Calculations on the reaction [C4H9S]* + SiH3(NSi2H6) → NSi2H6* + [C4H9S]SiH3 at a full inhibitor layer of butanethiol (bound by BuSH → C4H9S* + ½ H2; 5.6 per nm²), less one molecule per cell, on pristine TiN(100) (slab cell with a surface area of 1.78 nm²) with r2SCAN+rVV10 (remark: an unconfirmed saddle; other bonds change too; the reference layer relaxed to a lower form) yield a Si–S distance between the reacting atoms in the transition state of 2.40 Å, a N–Ti distance between the reacting atoms in the transition state of 2.54 Å, a Si–N distance between the reacting atoms in the transition state of 1.90 Å and a S–Ti distance between the reacting atoms in the transition state of 3.56 Å.